TlVO3 (Pbcm): calculated and measured properties

Density: calculated: r2SCAN+rVV10 6.25 g/cm³; DFT (PBE) 5.59 g/cm³; r2SCAN+U 6.04 g/cm³; hybrid DFT (HSE06) 5.73 g/cm³; DFT (PBEsol) 6.177 g/cm³; HSE06+D3 5.87 g/cm³; r2SCAN+U+rVV10 6.25 g/cm³; DFT (r2SCAN) 6.05 g/cm³ | expt.: 6.09 g/cm³ (290 K)